Computed values

crystal; space group; case; method; E_sol(P_N) [eV]; N-site substitutional solution enthalpy of P at solute saturation [eV]; volume change per P atom substituting for N [Å^3]
MgTa2N3; P63/mcm; dilute P solute; r2SCAN; 1.82; 3.56; 11.7